Calculated properties

monoclinic hafnium(IV) oxide, Nb_Hf-C_O pair, charge 0, spin 1/2, on the O site with 4 Hf at a mean 2.20 Å, about C1 symmetry, nucleus: O with 3 Hf at 2.04 to 2.15 Å, 2.9 Å from the atom with the most spin
functional: HSE06
remark: this charge is never the stable one
¹⁷O A_iso: -8.26 MHz
¹⁷O anisotropic hfi parameter (A∥ − a)/2: -4.03 MHz
quadrupolar coupling constant χ of oxygen-17: -0.68 MHz
EFG asymmetry parameter η: 0.47
spin density integrated over the atom's Voronoi cell: 0.027 electrons
local s-channel spin population (PAW-sphere projection): 0.001 electrons

alpha-quartz silicon(IV) oxide (P3_221, trigonal), O_i-Zr_Si pair, charge +1, spin 1/2, about C1 symmetry, nucleus: O with 1 O at 1.31 Å and 1 Si at 1.71 Å, 1.31 Å from the atom with the most spin
functional: PBEsol on HSE06 geometries
¹⁷O A_iso: -17.1 MHz
¹⁷O anisotropic hfi parameter (A∥ − a)/2: -59.6 MHz
quadrupolar coupling constant χ of oxygen-17: -12.2 MHz
spin density integrated over the atom's Voronoi cell: 0.340 electrons

HfZrO4 (Pc), C on O's site next to Ti on Hf's site, polar orthorhombic phase, Hf and Zr in alternate (001) planes, charge +1, spin 1/2, on the O site with 2 Hf and 1 Zr at a mean 2.11 Å, about C1 symmetry, nucleus: O with 2 Zr at 2.00 to 2.08 Å and 1 Ti at 2.33 Å, 2.64 Å from the atom with the most spin
functional: r²SCAN on HSE06 geometries
remark: this charge is never the stable one; in a test radical the isotropic part was over 25% off the all-electron value
¹⁷O A_iso: -14.5 MHz
¹⁷O anisotropic hfi parameter (A∥ − a)/2: -4.42 MHz

baddeleyite (zirconium(IV) oxide), N_O-N_O pair, charge -1, spin 1/2, on the O site with 4 Zr at a mean 2.21 Å and the O site with 4 Zr at a mean 2.21 Å, about Ci symmetry, nucleus: O with 3 Zr at 2.05 to 2.17 Å, 3.01 Å from the atom with the most spin, mean of 2 alike
functional: r²SCAN on HSE06 geometries
remark: this charge is never the stable one; in a test radical the isotropic part was over 25% off the all-electron value
¹⁷O A_iso: -2.55 MHz
¹⁷O anisotropic hfi parameter (A∥ − a)/2: -2.11 MHz

θ-aluminum(III) oxide, H_i-V_Al pair, charge +1, spin 3/2, on the Al site with 4 O at a mean 1.77 Å, about Cs symmetry, nucleus: O with 3 Al at 1.80 to 1.94 Å, 4.76 Å from the atom with the most spin, mean of 2 alike
functional: r²SCAN on HSE06 geometries
remark: in a test radical the isotropic part was over 25% off the all-electron value
¹⁷O A_iso: -20.1 MHz
¹⁷O anisotropic hfi parameter (A∥ − a)/2: -23.6 MHz